[HSE06 ΔSCF on r²SCAN+rVV10 geometries] bare monoclinic HfO2(-111), surface Hf atom (bonded to 6 O, and to Cl of the adsorbate; 1.4 Å below the adsorbate-free surface's top heavy atom; Hf-O 2.07 to 2.13 Å, Hf-adsorbate Cl 2.93 Å; one of 2 alike) beside the adsorbed product of the step SiCl3* → SiCl2* + Cl* (earlier: Si2Cl6 dissociates at its bond to SiCl3; SiCl3 = trichlorosilyl), coverage 0.76 per nm² (remark: its lab check passed, but had no case like this; the product may have lower forms; less sure for a transition metal in a compound): Hf 4f7/2 chemical shift referenced to the substrate's own Hf 4f7/2 line = 0.11 eV